Calculated properties

orthorhombic Cu(SO2)2(PF6)2 (space group Fdd2) by r2SCAN shifted to the HSE06 gap => n_a(589 nm) 1.49, index of refraction along b at a wavelength of 589 nm 1.51, refractive index at 589 nm for light polarized along c 1.45